DFT results

| Formula | Space group | Theory | Density [g/cm³] | Energy above competing phases [meV/atom] | Cohesive energy [eV/atom] | States at Fermi level [per eV per atom] |
|---|---|---|---|---|---|---|
| Fe₃Co₈Si₅ | Pm-3m | DFT (r2SCAN) | 7.46 | 28 | 5.09 | 0.14 |